Calculated properties

* InGaZnO4 with an amorphous structure, O atom (bonded to 1 In, 1 Ga and 1 Zn; 4.00 Å from the defect) at interstitial H (charge -1; as a hydroxyl; nearest metals Ga at 2.4 Å, Zn at 2.6 Å, In at 2.8 Å, Ga at 3.1 Å and Zn at 3.3 Å): r2SCAN (remark: not checked against measurements; a learned potential made the glass; metals trap two of the electrons, and in HSE06 such forms are almost never as stable as charge +1; includes a lasting rearrangement of the glass; without the cell's charged background, about 0.2 eV higher per unit of positive charge; with the core hole its sign may differ) initial-state O 1s core-level shift (CLS) from the mean O binding energy in the defect-free film -0.70 eV, defect-induced initial-state shift in the O 1s binding energy of the same atom -0.20 eV